compound	space group	case	observed	theory	remark	calculated band gap [eV]
TbOCl	P4/nmm	(100) surface, 3.9 Å film	-	PBEsol	-	0.2
tetragonal Cu2O(101) slab	P43212	d_slab = 3.5 Å	bulk Cu2O (phase not stated): band gap = 2.17 eV (cubic)	HSE06	doubtful: the cells may differ in a second way, such as a distortion that only some of them made, so their differences needn't come from the stated change	0.0
CaLaS2	-	(110) film, about 12 Å thick ({100} on the underlying cubic axes), with Sr for the outermost Ca	-	HSEsol	-	0.0
YWO4	C2/c	(010) surface, 5.5 Å film	-	HISS	doubtful: the cell's symmetry or starting geometry may have kept it from a lower structure	0.0